AlScYN₃ (space group #44), biaxial ε_∥ = +2.4%, (001) plane; GGA-PBEsol; electron effective mass 0.30 mₑ
TaYO₄ (space group #4), biaxial ε_∥ = +1%, (001) plane; GGA-PBEsol; electron effective mass 1.34 mₑ
ordered Ba₀.₅Ca₀.₅TiO₃ (space group #107); GGA-PBE (remark: doubtful); electron effective mass 0.77 mₑ
Mo4STe7 (space group Pm); rev-vdW-DF2; electron effective mass 0.62 mₑ
rutile MgF₂; PBEsol+D3; electron effective mass 0.52 mₑ
ZnN₄H₈Br₂ (space group #12), biaxial ε_∥ = +2%, (001) plane; r²SCAN; electron effective mass 0.59 mₑ
HfZrO4 (space group Pc); GGA-PBE; electron effective mass 1.65 mₑ
PtCs₂C₂ (space group #164), uniaxially strained by +3% along [0001]; SCAN; electron effective mass 0.38 mₑ
Hf₂PbSiO₈ (space group #3), cell parameters taken from SnHf₂SiO₈; MS2; electron effective mass 0.72 mₑ
SnZrPb₂O₆ (space group #225); GGA-PBEsol; electron effective mass 0.27 mₑ
ordered Ge₀.₅Si₂.₅N₄ (space group #6); RPBE; electron effective mass 0.48 mₑ
ordered Hf₀.₄Zr₀.₆O₂ (space group #166); r²SCAN; electron effective mass 1.14 mₑ